Calculated properties

transition-state theory on rev-vdW-DF2//r2SCAN+rVV10 predicts that the reaction O-H* + CoCp2 → O-Co(C5H5)* + CpH (CoCp2 = bis(cyclopentadienyl)cobalt) on methylated a-SiO2 (SiOCH model) with 2.8 Si-CH3 and 1.4 OH per nm² (1.45 nm² periodic slab, gas held at 10 Pa) (remark: not checked against measurements; its electronic state is in doubt; one patch of a glass that a learned potential made; the slab may have a lower form) has an Ea,des of the gaseous product at 250 °C (Arrhenius) of 1.47 eV and a log10 k_des (k_des in s⁻¹) for the gaseous product at 250 °C of 5.0.
transition-state theory on optB88-vdW//r2SCAN+rVV10 predicts that the reaction OH* + CF3COOH → O2CCF3* + H2O on a-HfO2 with an OH site density of 6.7 sites/nm² (1.19 nm² periodic slab, gas held at 10 Pa) (remark: not checked against measurements; an upper limit; one patch of a glass that a learned potential made; with estimated vibrations) has an Ea,des of the gaseous product at 250 °C (Arrhenius) of 0.60 eV and a log10 k_des (k_des in s⁻¹) for the gaseous product at 250 °C of 10.0.
transition-state theory on optB88-vdW//r2SCAN+rVV10 gives the reaction [C5H7O2]* + Ru(dmbd)(CO)3 → [C5H7O2]Ru(dmbd)(CO)2* + CO (Ru(dmbd)(CO)3 = tricarbonyl(2,3-dimethylbutadiene)ruthenium) at a full inhibitor layer of acetylacetone (enol) (bound by Hacac + NH2* → C5H7O2* + NH3; 3.4 per nm²) on amorphous Si3N4 with 4.3 NH2 and 4.3 NH per nm² (1.16 nm² cell, gas at 10 Pa) (remark: not checked against measurements; its edge-sharing tetrahedra may be unusually reactive; one patch of a glass that a learned potential made; the slab has a lower form; with estimated vibrations) an Ea,des of the gaseous product at 250 °C (Arrhenius) of 0.28 eV and a log10 k_des (k_des in s⁻¹) for the gaseous product at 250 °C of 9.9.